First-principles data

We ran r2SCAN on DyOCl (space group P4/nmm) (face: (0 0 1)) and found that its A({001})/A_total from the Wulff construction is 70 %.
When W₃Ge (space group I4/mmm) (face: (0 0 1)) is calculated with r²SCAN+rVV10, the A({001})/A_total from the Wulff construction is 51 %.
When DyAsTe (space group P4/nmm) (face: (0 0 1)) is calculated with r2SCAN, the A({001})/A_total from the Wulff construction is 50 %.
We ran r2SCAN on Nd₄Si₂O₇S₃ (space group I4₁/amd) and found that its A({001})/A_total from the Wulff construction is 15 %.
When PrSbTe (space group P4/nmm) (face: (0 0 1)) is calculated with r2SCAN, the A({001})/A_total from the Wulff construction is 38 %.
We ran r2SCAN on Re₂BaP₂ (space group I4/mmm) (face: (0 0 1)) and found that its A({001})/A_total from the Wulff construction is 31 %.
When Th₃CaC₂ (space group I4/mmm) (face: (0 0 1)) is calculated with r2SCAN, the A({001})/A_total from the Wulff construction is 20 %.
We ran r²SCAN+rVV10 on Al₂SiSe (space group P-4m2) (face: (0 0 1)) and found that its A({001})/A_total from the Wulff construction is 3 %.
We ran r2SCAN on schafarzikite-type ZnSb₂O₄ and found that its A({001})/A_total from the Wulff construction is 0.0 %.
We ran r2SCAN on Bi₂Pd₅Y (space group I4/mmm) (face: (0 0 1)) and found that its A({001})/A_total from the Wulff construction is 78 %.
When MoTi₄B₂HTe (space group P4/mbm) is calculated with r2SCAN, the A({001})/A_total from the Wulff construction is 56 %.
When Ti₄ScN₄ (space group I4/m) (face: (0 0 1)) is calculated with r2SCAN, the A({001})/A_total from the Wulff construction is 34 %.
We ran r2SCAN on CdPt₄CsB₂ (space group I-42m) (face: (0 0 1)) (remark: with most of the surface rearranged) and found that its A({001})/A_total from the Wulff construction is 36 %.